First-principles data

| Formula | Symmetry | Functional | Result |
|---|---|---|---|
| CsKTiSe3 | C2/m | r2SCAN+rVV10 | effective electron mass in the b direction 1.4 m0; effective electron mass at 4° to the ab-plane normal 25 m0 |
| Ca4CrN4 | #62 | r2SCAN | electron effective mass along c 4.2 m0; effective electron mass in the a direction 7.5 m0; effective electron mass in the b direction 10 m0 |